MgHfN2 (No. 166) (on the lattice of MgTiN2) was studied in B3PW91, where its calculated smallest direct gap equals 3.411 eV.